Computed values

According to LDA, Ag_La^{0} in intermetallic LaAg5 (F-43m, cubic) (24-atom simulation cell) has a DOS within ~0.4 eV of E_F of 0.423 states/eV per atom.

At the r²SCAN level, the (110) intermetallic CoPt3 surface (P4/mmm, tetragonal) (3.8 Å slab) shows an average nearest-neighbor distance of 2.595 Å, a film thickness (nucleus to nucleus) of 1.905 Å and a minimum distance between any two atoms of 2.556 Å.

At the TM level, the (010) ordered In0.8Al0.2N surface (Cm, monoclinic) (6.9 Å slab) shows a VBM depth below vacuum of 5.16 eV.

According to r²SCAN, scandium tantalum nitride (Sc4TaN5) (Immm, orthorhombic) has a cell volume per atom of 11.1 Å³/atom.

At the r²SCAN level, Ag3AsO3 (R3c, rhombohedral) shows a directionally averaged hole effective mass (harmonic mean) of 1.085 m0.

At the r²SCAN level, F_N (site 6 of 6) in Hf4Zr3CN6 (Cm, monoclinic) (site fraction 1/18) shows a ΔE_sub of 0.52 eV.

At the HSE06 level, MgGaAlSe3Te (P1, triclinic) shows a lattice parameter along the a axis of 5.836 Å, a b lattice parameter of 5.951 Å, a length of lattice vector c of 6.791 Å, a calculated density of 4.226 g/cm³, an average nearest-neighbor distance of 2.460 Å and an average distance between Se and its 3 nearest neighbours of 2.475 Å.

At the WC level, the (110) intermetallic Ta2WMn surface (P4/mmm, tetragonal) (4.4 Å slab) shows a workfunction of 4.61 eV.

At the PBEsol level, H_i^{0} in InAl5As5Sb (Cm, monoclinic) (36-atom simulation cell) shows a computed largest E_g near the Fermi energy of 0.857 eV and a computed gap between the highest occupied and lowest unoccupied levels of 0.000 eV.

At the r2SCAN+rVV10 level, the (10-11) surface of Co2PtNi2 (R-3m) (8.9 Å film) shows a magnetization M of 1.16 Bohr magnetons per atom.

According to r2SCAN+rVV10, Si_Ga (next to 1 Au and 2 Ga) in intermetallic Sc3Au2Ga4 (C2/m, monoclinic) (site fraction 1/16) has a ΔE_sub of 0.25 eV.

At the HSE12 level, a neutral Cd vacancy (site 2 of 2) in Mg3Cd3Zn2Se8 (P-4) (32-atom cell) shows a computed largest E_g near the Fermi energy of 1.661 eV, a computed gap between the highest occupied and lowest unoccupied levels of 0.000 eV, a total spin magnetic moment of the cell of 2 μ_B and a largest atomic spin magnetic moment of 0.321 μ_B.

According to HSE06, a (110) slab of cobalt nickel arsenide (Co2Ni3As2) (Ibam, orthorhombic) (10.0 Å slab) has a DOS within ~0.2 eV of E_F of 0.433 states/eV per atom.

At the PBEsol+DMFT level, Cr substituting for Mn (next to 4 Mn and 4 Sn) in Mn2CoSn (F-43m) (1 in 16) shows a largest screened d-shell local moment in the paramagnetic phase of 3.578 μ_B and a largest instantaneous d-shell magnetic moment of 3.724 μ_B.

At the r2SCAN+rVV10 level, intermetallic Y4RhNi (C2/c, monoclinic) shows an E_form of -0.41 eV/atom.

According to r²SCAN, the (100) Zr3SiO surface (Cmcm, orthorhombic) (3.5 Å slab) has an average nearest-neighbor distance of 2.235 Å, a film thickness (nucleus to nucleus) of 2.396 Å and a minimum distance between any two atoms of 2.076 Å.

According to r²SCAN, V_Ca^{0} in a sheet of CaPS3 (40-atom simulation cell) (remark: doubtful) has a VBM depth below vacuum of 6.99 eV.

At the PET-MAD-S 1.6 (machine-learned potential) level, Y2Cu3AlGa (Cm) shows a transverse elastic wave velocity in the polycrystal of 2.403 km/s and a Debye temperature (elastic) of 304.8 K.

According to HSE06, V_Ge^{0} in Mo5Ge3C (P63/mcm, hexagonal) (36-atom cell, μ_i = μ_i(pure element)) (remark: doubtful: it includes the strain energy of another functional's geometry) has a formation energy of 3.00 eV.

According to BEEF-vdW, the (010) Cd2ZnS2Te surface (Cm, monoclinic) (8.3 Å slab) has a VBM depth below vacuum of 5.94 eV.

At the LAK level, Ti4N2AsSb (P-6m2) shows a DOS within ~0.4 eV of E_F of 0.489 states/eV per atom.

According to r²SCAN, Ni5GeAs (P4/mmm, tetragonal) has a lattice parameter along the a axis of 3.630 Å and a length of lattice vector c of 6.330 Å.

At the HSE06 level, V_Zn^{0} (4-fold site) in intermetallic Sr2Pd2Zn3 (C2/m, monoclinic) (28-atom cell, μ_i = μ_i(pure element)) (remark: doubtful: it includes the strain energy of another functional's geometry) shows a formation energy of 1.45 eV.

At the HSE12 level, Ge_Ga in intermetallic La2Cu2Ga (P4/mbm, tetragonal) (site fraction 1/6) shows a DOS within ~0.4 eV of E_F of 0.491 states/eV per atom.